1. single Y adatom on a free-standing pristine 1T-TiS2 monolayer: RPBE on r2SCAN+rVV10 geometries (remark: the same calculation in r2SCAN+rVV10 missed its lab check) E_bind at the most favourable binding site, free-atom reference, positive when bound 5.81 eV, transition-state energy relative to the isolated atom, for passage through the sheet -2.85 eV
2. HF adsorbed on Si0.5Ge0.5(100)-(2×1), with one Cl on each dimer atom, coverage 0.82 per nm², intact: RPA+rSE@PBEsol//r2SCAN+rVV10 (remark: not checked against measurements; probably bound too strongly, as single excitations are large; one random arrangement of the alloy) adsorption energy (negative if bound) -0.39 eV
3. InGaZnO4 quenched into the amorphous state at 270 K ps⁻¹, O atom (of a hydroxyl; neighbours Ga at 1.91 Å (which has 4 O), In at 2.24 Å (5 O), Zn at 2.33 Å (5 O); H at 0.973 Å; 0.97 Å from the defect) at interstitial H (charge -1; as a hydroxyl; nearest metals Ga at 2.5 Å, Zn at 2.6 Å, Ga at 2.6 Å, In at 2.8 Å and Ga at 3.0 Å): LAK on r2SCAN geometries (remark: such values missed their lab check; a learned potential made the glass; metals trap two of the electrons, and in HSE06 such forms are almost never as stable as charge +1; includes a lasting rearrangement of the glass) nuclear quadrupole coupling constant C_Q of ¹⁷O -6.40 MHz, asymmetry parameter η of the electric field gradient tensor 0.27
4. amorphous In-Ga-Zn-O (In:Ga:Zn = 2:1:1), Ga atom (bonded to 5 O; 3.30 Å from the defect) at an O vacancy (charge 0; the missing O was bonded to 3 In; nearest metals In at 1.7 Å, In at 1.9 Å, In at 2.3 Å, In at 3.1 Å and Ga at 3.3 Å): LAK on r2SCAN geometries (remark: such values missed their lab check; a learned potential made the glass) ⁷¹Ga quadrupole coupling constant (C_Q) 15.1 MHz
5. bare β-Si3N4 (0001) surface, C atom (bonded to 3 H and C) of intact adsorbed acetic acid, coverage = 0.67/nm2: HSE06 ΔSCF on r2SCAN+rVV10 geometries (remark: not checked against measurements; the surface is metastable, as it has a lower form; at best metastable, as a reacted form is lower) C 1s core-level shift (CLS) from the line of C with bonds to 3 H and to C in gas-phase AcOH -1.18 eV
6. 180° domain wall parallel to (11-20) in Al0.667Mg0.167Ti0.167N (wurtzite, P6_3mc), armchair inversion domain boundary, single random configuration of 240 sites: PBEsol on r2SCAN+rVV10 geometries (remark: not checked against measurements) wall energy 239 mJ/m², average domain wall migration barrier per unit area for a one-step advance of a flat wall 146 mJ/m²
7. Hf-O bond-breaking reaction in wet etching of Hf silicate by aqueous HCl (cluster model Hf(OH)3-OSi(OH)3), microsolvated by 3 additional H2O, c(preassociated etchant) = 1 mol/L, entering ligand first adds to the metal center: ωB97M-V/SMD//B3LYP-D4 (remark: this method missed its lab check; no saddle was found, so a constrained structure stands in for it; includes the metal's uptake of water; the metal may hold too few waters; forms with a further bridge, which can be much lower, were left out) electronic energy of TS3 (Hf-O bond cleavage) relative to the separated reactants -91.5 kJ/mol
8. [Mg(OH)(H2O)5]⁺ in aqueous solution, octahedral, spin multiplicity 1: B3LYP-D4/C-PCM with 12 explicit outer waters d_avg(Mg–OH) 2.035 Å, average magnesium–water bond length 2.129 Å, average number of solute–outer water hydrogen bonds with the solute as donor 10.3, average number of hydrogen bonds accepted from outer-sphere water molecules 5.7
9. pristine (100) surface of TiN, benzaldehyde adsorbed, 1.16 nm² supercell: r2SCAN+rVV10 (remark: not checked against measurements) adsorption energy of the intact molecule, negative when bound -2.34 eV
10. the gas-phase addition OsO4 + NH3 → OsO2(NH2O)(OH): CCSD(T)//ωB97X-D3(BJ) (remark: not checked against measurements; its basis overbinds saddles with such heavy atoms, so the barrier is probably too low) activation enthalpy at 298 K relative to the separated reactants on the singlet surface 163.1 kJ/mol
11. CH3-terminated amorphous SiO2 (4.1 Si-CH3 nm⁻²), C atom (in a molecule with no bond to the surface; bonded to 3 H and C) of intact adsorbed Si(nPr)(OMe)3, coverage = 0.69/nm2: r2SCAN on r2SCAN+rVV10 geometries (remark: one small patch, and a learned potential made the glass) C Bader charge (ground state) 0.01 e, C Bader charge (core-hole state, incl. hole charge) -1.11 e, increase in the adsorbate's Bader electron population with the core hole (an overestimate of the charge transfer) 0.04
12. amorphous In-Ga-Zn-O (In:Ga:Zn = 1:3:6), Zn atom (bonded to 4 O; 3.67 Å from the defect) at an O vacancy holding two H (charge +2; as one H on metal and a hydroxyl; the missing O was bonded to 1 Ga and 3 Zn; nearest metals Ga at 1.8 Å, Zn at 2.1 Å, Zn at 2.3 Å, Zn at 2.8 Å and Zn at 3.3 Å): r2SCAN (remark: not checked against measurements; a learned potential made the glass; the structure isn't a minimum in HSE06; without the cell's charged background, about 0.2 eV higher per unit of positive charge; with the core hole its sign may differ) ΔEB(Zn 1s, initial state) with respect to the pristine-film Zn average -0.21 eV, change in the atom's initial-state Zn 1s binding energy on introducing the defect -0.04 eV
13. tetragonal tungsten disilicide [I4/mmm], vacancy-assisted Pt migration, W-site substitutional–vacancy pair, vacancy also on the W site: r2SCAN (remark: not checked against measurements; may not be converged with the cell's size) binding energy of the solute–vacancy pair (positive values mean binding) 0.41 eV
14. orthorhombic copper disulfide [Pnnm], relaxed using the r2SCAN functional, c the shortest axis and b the longest: LAK + Boltzmann transport with a constant mean free path (remark: the same calculation in r2SCAN missed its lab check) ordinary low-field Hall coefficient RH for B ∥ a at 295 K (negative for electrons) 1.02 ×10⁻¹⁰ m³/C, low-field Hall coefficient R0 for H ∥ b at T = 295 K 1.79 ×10⁻¹⁰ m³/C, RH (ordinary, B → 0, B ∥ c, T = 295 K, negative if electron-like) 2.22 ×10⁻¹⁰ m³/C, directionally averaged low-field Hall coefficient R0 at T = 295 K 1.68 ×10⁻¹⁰ m³/C
15. zinc-blende AlAs [F-43m], vacancy of As, in its lowest form at each charge: HSE06 (remark: not checked against measurements) (+3/+1) thermodynamic transition level above the valence band edge 0.34 eV, shift per unit pressure of the (+3/+1) defect level measured from the valence band edge, ET − EV -98 meV/GPa, pressure coefficient of EC − ε(+3/+1) 76 meV/GPa
16. polar orthorhombic (Pca21) ZrO2 with Lu on 6.25% of the cation sites and Nb on 6.25% of the cation sites, stress-free, one quasi-random Zr28Lu2Nb2O64 cell, single domain, axis 1 the long one and 3 along the polarization as counted from fluorite: LDA (remark: not checked against measurements) d33 -3.4 pm/V, d31 -1.1 pm/V, d32 -2.8 pm/V, d15 -2.1 pm/V, d24 9.5 pm/V, effective piezoelectric coefficient d33,f of a clamped film along c -4.77 pm/V
17. a 2-atom Ir cluster on Cu(100), lowest heaped or upright form: r2SCAN+rVV10 minimum intra-cluster Ir-Ir bond length 2.27 Å, min. distance to a surface copper atom 2.40 Å, Q_Bader of the cluster -0.45 e, ms of the cluster (Hirshfeld, net) 2.4 μB, adhesion energy from a single-point free-cluster reference at the supported geometry (positive if bound) 4.69 eV
18. silicon, substitutional vanadium dopant, charge 0, spin 1/2, about D2d symmetry, nucleus: V with 4 Si at 2.45 to 2.46 Å, part of the defect and with the most spin: DD-PBE0 on HSE06 geometries (remark: the ground state is unsure; sensitive to the k-mesh) local spin population from Voronoi analysis 1.296 electrons
19. fluorinated α-Al2O3(0001), with 15.3 F per nm², reaction AlBr2* + F* + HBr(g) → AlBr3* + HF(g) at a top Al atom (originally bonded to 3 O and 3 F), 1.37 nm² cell: r2SCAN+rVV10 (remark: not checked against measurements; a state may be metastable) reaction energy ΔE for taking up the ligand 1.27 eV
20. adsorbate-free Ir(111), Si atom (bonded to H and 3 N) of intact adsorbed SiH(NMe2)3, coverage = 0.98/nm2: r2SCAN on r2SCAN+rVV10 geometries (remark: at best metastable, as a reacted form is lower) Si Bader charge (ground state) 2.94 e, Si Bader charge (core-hole state, incl. hole charge) 2.57 e, increase in the adsorbate's Bader electron population with the core hole (an overestimate of the charge transfer) 0.59
21. the gas-phase reaction SiCl(CH3)3 + cyclo[CH2SiH2CH2SiH2] → Si(CH3)3(CH2SiH2CH2SiH2Cl), second reactant: a molecular model of a carbosilane ring of two Si; surface modeled: a low-k organosilicate: ωB97M-V//ωB97X-D3(BJ) (remark: another of the model's groups binds in the highest saddle, which may lie too low) Eckart κ(T) for the highest transition state at T = 100 °C 1, Eckart κ(T) for the highest transition state at T = 200 °C 1, Eckart κ(T) for the highest transition state at T = 300 °C 1, Eckart κ(T) for the highest transition state at T = 400 °C 1
22. an O vacancy with added 2 F near the interface of monoclinic HfO2(001) on amorphous SiO2, 0.2 Å into the monoclinic HfO2 from interface 1: r2SCAN (remark: one site in one model; includes a wider rearrangement of the stack; not checked against measurements) energy released on binding 2 free F atoms at constant charge 0 11.54 eV, energy released on binding 2 free F atoms at constant charge -1 11.41 eV, binding energy (positive if bound) relative to 2 free F atoms (Fermi level at the CBM of monoclinic HfO2) 11.59 eV
23. a free-standing (100) film of 8 cation layers cut from tetragonal (P42/nmc) HfO2, indexed on a 3.6 × 3.6 × 5.2 Å cell, with 3 × (O replaced by 2 F) on each face per 37 Å² cell: r2SCAN+rVV10 (remark: not checked against measurements) energy of the uncleaved crystal above the bulk monoclinic phase (space group P21/c) 127.8 meV per cation
24. isolated In adatom on the bare InAs(110) surface: HSE06+D3(BJ)//r2SCAN+rVV10 (remark: the same calculation in r2SCAN+rVV10 missed its lab check on metal adatoms) ΔE_ads from the free atom (negative = exothermic) -2.052 eV